At the B3LYP-D4/C-PCM level, the first transition state for cleavage of the Al–N bond in the AlN cluster model AlCl2(H2O)-NHAl(OH)2(H2O) by HF2⁻ in aqueous solution (3 further explicit waters, etchant at 1 mol/L, a path on which the metal first binds the new group; at this point: Al-F forms) shows an Al–N(leaving group) distance of 1.884 angstrom, an absolute value of the imaginary frequency of 130 cm⁻¹, an interatomic distance r(Al-F) for the developing bond of 2.606 angstrom and an angle between the forming bond and the leaving-group bond of 77 °.